| Compound | Space group | Method | Result |
|---|---|---|---|
| Ba3Pb2SnS6 | C2 | HSE06 | mean bond length at the Ba site for 6-fold coordination 3.158 Å; mean bond length at the Pb site for 6-fold coordination 3.057 Å |
| Ba2Sr2AsSe2I | P2/m | HSE06 | mean bond length at the Ba site for 6-fold coordination 3.311 Å; mean bond length at the Sr site for 6-fold coordination 3.311 Å |
| Ba3Sr2CaSi2Cl4 | C2 | r2SCAN | mean bond length at the Ba site for 6-fold coordination 3.283 Å; mean bond length at the Ca site for 6-fold coordination 3.038 Å |